Simulation summary

amorphous Al0.8Sm0.2O1.09N0.27 on GaN by r²SCAN with hybrid band edges (remark: a learned potential made the glass; this method failed a lab check: barrier for electrons; 4f levels left out) → ΔE_c (Al0.8Sm0.2O1.09N0.27 relative to GaN) 1.84 eV
orthorhombic CaAg(001) with a cubic triiron silicide (110) overlayer by r²SCAN+rVV10 → work per unit area to separate the interface into two free surfaces 2.29 J/m2, shortest interatomic distance across the interface 2.71 angstrom, work function of Fe3Si minus that of CaAg 1.62 eV
Zn incorporated on Ga or In sites at the In0.25Ga0.75As/GaAs(001) heterojunction interface, 1.56 × 10¹⁴ atoms per square centimeter by DFT (r2SCAN) → interfacial segregation energy relative to bulk GaAs -0.13 eV, interfacial segregation energy relative to bulk In0.25Ga0.75As 0.03 eV, partitioning energy (bulk In0.25Ga0.75As minus bulk GaAs) -0.16 eV
beryllium telluride (001) contacted by magnesium by DFT (r2SCAN) → interfacial energy per unit area (γ_int) -0.51 J/m2
Ta-terminated ε-Fe2N-structured ditantalum nitride (10−11)/palladium(001) interface by r²SCAN+rVV10 (remark: this method failed its lab check) → reversible work per unit area to separate the interface into two free surfaces 5.32 J/m2, adhesion energy W_ad (capped at twice the metal's surface energy) 4.20 J/m2, equilibrium contact angle 0 degrees
beryllium telluride (001) contacted by dysprosium by DFT (r2SCAN) → interfacial energy per unit area (γ_int) -1.38 J/m2
rhombohedral tellurium trioxide (11-20) on hexagonal KSnAs(10-10) by r²SCAN+rVV10 with HSE06 band edges → ΔE_v (TeO3 relative to KSnAs) -3.68 eV, ΔE_c (TeO3 relative to KSnAs) -1.40 eV
cubic beryllium sulfide (110) with a tetragonal InGaAs2(100) [zincblende (110)] overlayer by r²SCAN+rVV10 → work per unit area to separate the interface into two free surfaces 0.27 J/m2, shortest interatomic distance across the interface 2.42 angstrom, interfacial dipole shift -0.49 eV
fluorite-structured nickel disilicide (111)/aluminum(001) interface by r²SCAN+rVV10 (remark: this method failed its lab check) → reversible work per unit area to separate the interface into two free surfaces 1.81 J/m2, adhesion energy W_ad (capped at twice the metal's surface energy) 1.81 J/m2, equilibrium contact angle 59 degrees
cubic MgPd(111)/indium monoselenide (0001) (P-6m2) Schottky contact by r²SCAN+rVV10 with HSE06 band edges (remark: this method failed a lab check: a barrier's change between two metals on one substrate) → Schottky barrier height for electrons -0.11 eV, Schottky barrier height for holes 1.21 eV
Pnma MoO3(100) on P4/nmm SnO(001) by r²SCAN+rVV10 → work per unit area to separate the interface into two free surfaces 0.74 J/m2, shortest interatomic distance across the interface 2.99 angstrom, interfacial dipole shift 2.53 eV
largely disordered AuZn–amorphous zirconia interface, interfacial oxygen 4.5 nm⁻² by DFT (r2SCAN) (remark: a learned potential made the glass; this method failed its lab check) → effective work function 4.848 eV
Al-terminated 211 MAX-structured vanadium aluminum carbide (0001)/scandium(0001) interface by r²SCAN+rVV10 → equilibrium interface separation d_eq 2.44 angstrom
In in place of Ge at the interface of NiGe(101) on Ge(111), 1.79×10¹⁴ per cm² by DFT (r2SCAN) (remark: an idealized interface; this method failed its lab check) → relative energy E_rel on an interior Ge lattice site (main interface site taken as zero) 1.13 eV, energy at the substitutional site in the sixth Ge atomic layer relative to the main interface site 1.08 eV, energy at the substitutional site in the third Ge atomic layer relative to the main interface site 0.87 eV, energy change on moving the impurity from the main interface site to a substitutional site in the first germanium atomic layer 0.72 eV, relative energy E_rel at the germanium site in the 1st atomic plane of NiGe (main interface site taken as zero) 0.00 eV, substitutional impurity energy on the germanium site in the second atomic plane of NiGe, referenced to the principal interface site 0.31 eV
hexagonal molybdenum disulfide (0001) with a cubic cadmium selenide (111)A overlayer by r²SCAN+rVV10 → work per unit area to separate the interface into two free surfaces 0.35 J/m2, shortest interatomic distance across the interface 3.17 angstrom, interfacial dipole shift 0.14 eV
AlGaAs2(001) contacted by IrSn2 by DFT (r2SCAN) → interfacial energy per unit area (γ_int) 1.89 J/m2
cubic indium antimonide (110) with an orthorhombic La2TiO5(001) overlayer by r²SCAN+rVV10 → work per unit area to separate the interface into two free surfaces 0.70 J/m2, shortest interatomic distance across the interface 2.03 angstrom, interfacial dipole shift -1.41 eV
tetragonal lead titanate (100) with a tetragonal diplatinum silicide (100) overlayer by r²SCAN+rVV10 (remark: this method failed a lab check: work of separation) → work per unit area to separate the interface into two free surfaces 1.21 J/m2
interface of Ga0.3125Al0.6875P with Ga0.125Al0.875P, strained to Al0.75Ga0.25P (001) by HSE06+SOC → ΔE_c (Ga0.125Al0.875P relative to Ga0.3125Al0.6875P) -0.109 eV, ΔE_v (Ga0.3125Al0.6875P relative to Ga0.125Al0.875P) 0.113 eV, calculated band gap of Ga0.3125Al0.6875P 2.234 eV, calculated band gap of Ga0.125Al0.875P 2.239 eV
orthorhombic gallium(001) with a tetragonal molybdenum disilicide (001) overlayer by r²SCAN+rVV10 → work per unit area to separate the interface into two free surfaces 1.93 J/m2, shortest interatomic distance across the interface 2.43 angstrom, work function of MoSi2 minus that of Ga 0.40 eV
tetragonal Cu2CdSnTe4(001) with a cubic hafnium nitride (100) overlayer by r²SCAN+rVV10 (remark: this method failed a lab check: work of separation) → work per unit area to separate the interface into two free surfaces 1.52 J/m2
cubic sodium iodide (100) with a trigonal SrMg2N2(0001) overlayer by r²SCAN+rVV10 → work per unit area to separate the interface into two free surfaces 0.30 J/m2, shortest interatomic distance across the interface 2.84 angstrom, interfacial dipole shift 0.01 eV
tetragonal lanthanum oxytelluride (103) with a cubic TiW(110) [bcc (110)] overlayer by r²SCAN+rVV10 → shortest interatomic distance across the interface 1.96 angstrom, interfacial dipole shift 2.17 eV
scheelite-structured YLF(112)/CuPd(110) interface by r²SCAN+rVV10 with HSE06 band edges → Schottky barrier height for electrons 4.44 eV
cubic zinc telluride (110) on tetragonal zinc tin antimonide (110) by r²SCAN+rVV10 with dielectric-dependent hybrid r²SCAN band edges (remark: not checked against measurements) → ΔE_v (ZnTe relative to ZnSnSb2) -0.87 eV, ΔE_c (ZnTe relative to ZnSnSb2) 1.11 eV
orthorhombic YCuS2(001) on cubic lithium telluride (111) by r²SCAN+rVV10 with HSE06 band edges → ΔE_v (YCuS2 relative to Li2Te) -1.12 eV, ΔE_c (YCuS2 relative to Li2Te) -1.39 eV
antifluorite-structured lithium oxide (110)/strontium(111) interface by r²SCAN+rVV10 with HSE06 band edges → Schottky barrier height for electrons 2.21 eV
silicon(001) contacted by Mg2Y by DFT (r2SCAN) → interfacial energy per unit area (γ_int) -0.55 J/m2
H as an interstitial at the interface of Ti5Si3(0001) on Si(111), 1.95×10¹⁴ per cm² by DFT (r2SCAN) (remark: an idealized interface; this method failed its lab check) → ΔΦ_Bn (doped − undoped) -0.04 eV
amorphous Ga0.5Y0.5O1.29N0.14 gate dielectric on gallium nitride by r²SCAN with hybrid band edges (remark: a learned potential made the glass; this method failed a lab check: barrier for electrons) → ΔE_c (Ga0.5Y0.5O1.29N0.14 relative to GaN) 0.963 eV
cubic aluminum arsenide (100) on cubic zinc selenide (100), lattice match 2 by r²SCAN+rVV10 → ΔE_v (AlAs relative to ZnSe) 0.03 eV; vs experimental value: the interface of ZnSe with AlAs: valence band offset = 0.4 eV (AlAs's edge is the higher)
cubic lead sulfide (100) on cubic zirconium oxysulfide (100) by r²SCAN+rVV10 with HSE06 band edges → ΔE_v (PbS relative to ZrOS) 1.69 eV